crystal  space group  case  theory  remark  result
monoclinic Sr$_2$Ca$_2$Mg$_2$P$_2$BiSb  Cm  -  LDA  -  reciprocal of the direction-averaged inverse hole effective mass 0.362 m₀; formation energy referenced to the Cmc21 phases of SrCaMgPSb and SrCaMgPBi 0.847 meV/atom
rhombohedral PbZn$_3$S$_2$Te$_2$  R3m  at the lattice parameters of CdZn$_3$S$_2$Te$_2$  PBEsol  -  lowest optical phonon frequency at Γ (imaginary shown as negative) -25.00 cm^-1
hexagonal ordered SrGa$_{1.5}$Al$_{0.5}$  P$\bar{6}$m2  -  LDA  doubtful  density of states within about 0.2 eV of the Fermi energy 0.474 states/eV per atom
tetragonal NaCuC$_2$  P4/mmm  ε$_{biax}$ = +1% in the (110) plane  PBEsol  doubtful  static dielectric constant κ 6.9